compound & symmetry & theory & volume [Å³ per atom] \\
\hline
BaSrHgSn & #216 & r2SCAN meta-GGA & 35.2 \\
Cr$_{4}$CoIr$_{3}$ & #139 & r2SCAN meta-GGA & 13.2 \\